formula & symmetry & theory & result \\
\hline
Ga4Pt3RuLa2 & P-4m2 & r2SCAN meta-GGA & Pt 5d orbital occupancy per atom 8.9; occupied Pt 5d band centre relative to EF -3.68 eV; Ga 4s orbital occupancy per atom 1.1; occupied Ga 4s band centre relative to EF -6.82 eV; Ga 4p orbital occupancy per atom 2.1; occupied Ga 4p band centre relative to EF -3.16 eV \\
ThBaSb2 & R-3m & r²SCAN+rVV10 & Ba 5p orbital occupancy per atom 6.0; normalized first moment of the occupied Ba 5p projected density of states about the VBM -13.26 eV; Th 6d orbital occupancy per atom 2.5; Th 5f orbital occupancy per atom 0.5; normalized first moment of the occupied Th 5f projected density of states about the VBM -0.91 eV; Sb 5s orbital occupancy per atom 1.6 \\
Pd2CaF8 & C2/m & r2SCAN meta-GGA & Pd 4d orbital occupancy per atom 7.9; normalized first moment of the occupied Pd 4d projected density of states about the VBM -2.44 eV; F 2p orbital occupancy per atom 5.6; normalized first moment of the occupied F 2p projected density of states about the VBM -3.02 eV \\
Ga7MgLa2 & P-4m2 & r2SCAN meta-GGA & Ga 4p orbital occupancy per atom 2.2; occupied Ga 4p band centre relative to EF -3.56 eV \\
Al2Ag2MgLa & P-3m1 & r2SCAN meta-GGA & La 5d orbital occupancy per atom 2.2; occupied La 5d band centre relative to EF -1.59 eV; La 4f orbital occupancy per atom 0.1; occupied La 4f band centre relative to EF -1.41 eV; Ag 4d orbital occupancy per atom 9.7; occupied Ag 4d band centre relative to EF -5.46 eV \\
C8H14Cl4O5Sn2 & P-1 & r²SCAN+rVV10 & Sn 5s orbital occupancy per atom 1.0; normalized first moment of the occupied Sn 5s projected density of states about the VBM -5.62 eV; Sn 5p orbital occupancy per atom 1.3; normalized first moment of the occupied Sn 5p projected density of states about the VBM -3.74 eV; H 1s orbital occupancy per atom 0.8; normalized first moment of the occupied H 1s projected density of states about the VBM -5.81 eV \\
Ga4Ir3FeCa2 & P-4m2 & r2SCAN meta-GGA & Ga 4p orbital occupancy per atom 2.3; occupied Ga 4p band centre relative to EF -3.32 eV \\
C7H5BrO2 & P21/c & r²SCAN+rVV10 & C 2p orbital occupancy per atom 2.7; normalized first moment of the occupied C 2p projected density of states about the VBM -4.47 eV; H 1s orbital occupancy per atom 0.6; normalized first moment of the occupied H 1s projected density of states about the VBM -5.68 eV; O 2p orbital occupancy per atom 4.7; normalized first moment of the occupied O 2p projected density of states about the VBM -3.95 eV \\
Sc2Rh4GaSn & R-3m & r2SCAN meta-GGA & Sc 3d orbital occupancy per atom 1.8; occupied Sc 3d band centre relative to EF -3.07 eV; Rh 4d orbital occupancy per atom 8.4; occupied Rh 4d band centre relative to EF -3.08 eV; Ga 4s orbital occupancy per atom 1.2; occupied Ga 4s band centre relative to EF -7.59 eV \\
InIrLa & P-62m & r2SCAN meta-GGA & La 5d orbital occupancy per atom 2.2; occupied La 5d band centre relative to EF -2.57 eV; La 4f orbital occupancy per atom 0.2; occupied La 4f band centre relative to EF -1.72 eV; Ir 5d orbital occupancy per atom 8.1; occupied Ir 5d band centre relative to EF -2.20 eV \\
Ir4KO8 & I4/m & r2SCAN meta-GGA & K 3p orbital occupancy per atom 6.0; occupied K 3p band centre relative to EF -14.20 eV; Ir 5d orbital occupancy per atom 6.8; occupied Ir 5d band centre relative to EF -3.53 eV; O 2p orbital occupancy per atom 4.9; occupied O 2p band centre relative to EF -5.58 eV \\
In2Pd8Fe & Immm & r2SCAN meta-GGA & Fe 3d orbital occupancy per atom 6.3; occupied Fe 3d band centre relative to EF -4.05 eV; Pd 4d orbital occupancy per atom 9.4; occupied Pd 4d band centre relative to EF -2.64 eV; In 5s orbital occupancy per atom 1.2; occupied In 5s band centre relative to EF -5.87 eV \\
La2Ge & Pnma & r2SCAN meta-GGA & La 5d orbital occupancy per atom 2.1; occupied La 5d band centre relative to EF -1.28 eV; La 4f orbital occupancy per atom 0.1; occupied La 4f band centre relative to EF -1.01 eV; Ge 4s orbital occupancy per atom 1.3; occupied Ge 4s band centre relative to EF -7.69 eV \\
PtC10N2H10Cl4 & C2/m & r²SCAN+rVV10 & C 2p orbital occupancy per atom 2.6; normalized first moment of the occupied C 2p projected density of states about the VBM -6.06 eV; Cl 3p orbital occupancy per atom 5.5; normalized first moment of the occupied Cl 3p projected density of states about the VBM -2.63 eV \\
C16H14BrCuN2O & P-1 & r²SCAN+rVV10 & C 2p orbital occupancy per atom 2.7; normalized first moment of the occupied C 2p projected density of states about the VBM -5.99 eV; O 2p orbital occupancy per atom 4.6; normalized first moment of the occupied O 2p projected density of states about the VBM -5.05 eV; Br 4p orbital occupancy per atom 5.6; normalized first moment of the occupied Br 4p projected density of states about the VBM -3.13 eV \\
AlLaBa2S5 & Cmc21 & r²SCAN+rVV10 & Ba 5p orbital occupancy per atom 6.0; normalized first moment of the occupied Ba 5p projected density of states about the VBM -11.53 eV; La 5d orbital occupancy per atom 1.8; La 4f orbital occupancy per atom 0.2; normalized first moment of the occupied La 4f projected density of states about the VBM -0.80 eV; Al 3p orbital occupancy per atom 1.7 \\
Pd3EuS4 & Pm-3n & r2SCAN meta-GGA & Eu 5d orbital occupancy per atom 1.7; Eu 4f orbital occupancy per atom 6.7; occupied Eu 4f band centre relative to EF -0.70 eV; Pd 4d orbital occupancy per atom 8.9; occupied Pd 4d band centre relative to EF -3.20 eV; S 3p orbital occupancy per atom 4.5 \\
Hf3Sc2MgN6 & C2/m & r2SCAN meta-GGA & Sc 3d orbital occupancy per atom 1.5; occupied Sc 3d band centre relative to EF -4.13 eV; Hf 5d orbital occupancy per atom 2.2; occupied Hf 5d band centre relative to EF -4.97 eV; N 2p orbital occupancy per atom 4.3; occupied N 2p band centre relative to EF -4.85 eV \\
PdYAs & P63mc & r2SCAN meta-GGA & Y 4d orbital occupancy per atom 2.0; occupied Y 4d band centre relative to EF -3.63 eV; Pd 4d orbital occupancy per atom 9.2; occupied Pd 4d band centre relative to EF -4.06 eV; As 4s orbital occupancy per atom 1.5; occupied As 4s band centre relative to EF -12.29 eV \\
Fr2AgSbI6 & Fm-3m & r²SCAN+rVV10 & Ag 4d orbital occupancy per atom 9.9; normalized first moment of the occupied Ag 4d projected density of states about the VBM -3.77 eV; Sb 5s orbital occupancy per atom 2.0; normalized first moment of the occupied Sb 5s projected density of states about the VBM -8.81 eV; Sb 5p orbital occupancy per atom 2.5; I 5p orbital occupancy per atom 5.4 \\
VPt6Zn & P4/mmm & r2SCAN meta-GGA & V 3d orbital occupancy per atom 3.7; occupied V 3d band centre relative to EF -2.39 eV; Pt 5d orbital occupancy per atom 9.0; occupied Pt 5d band centre relative to EF -3.67 eV; Zn 3d orbital occupancy per atom 10; occupied Zn 3d band centre relative to EF -7.21 eV \\
CoBaOS & Cmcm & r2SCAN meta-GGA & Ba 5p orbital occupancy per atom 5.9; normalized first moment of the occupied Ba 5p projected density of states about the VBM -12.64 eV; Co 3d orbital occupancy per atom 7.4; normalized first moment of the occupied Co 3d projected density of states about the VBM -2.47 eV; O 2p orbital occupancy per atom 5.2; normalized first moment of the occupied O 2p projected density of states about the VBM -3.71 eV \\
La4OS4Cl2 & Cmc21 & r2SCAN meta-GGA & S 3p orbital occupancy per atom 4.7; normalized first moment of the occupied S 3p projected density of states about the VBM -1.23 eV; Cl 3p orbital occupancy per atom 5.4; normalized first moment of the occupied Cl 3p projected density of states about the VBM -3.51 eV \\
Zr5ZnBi3 & P63/mcm & r2SCAN meta-GGA & Zr 4d orbital occupancy per atom 3.4; occupied Zr 4d band centre relative to EF -1.94 eV; Zn 3d orbital occupancy per atom 9.9; occupied Zn 3d band centre relative to EF -7.40 eV; Bi 6s orbital occupancy per atom 1.6; occupied Bi 6s band centre relative to EF -11.89 eV \\